Calculated properties

HISS predicts that a Si dangling bond (backed by two C and one N) with As in place of the Si near the interface of nitrided SiO2 on 4H-SiC(11-20) (0.7 Å into the 4H-SiC from interface 2) (remark: one site in one model; not checked against measurements) has a passivation reaction energy (negative if exothermic) exchanging atoms with grey As and Si (Fermi level at mid-gap of 4H-SiC) of 0.34 eV.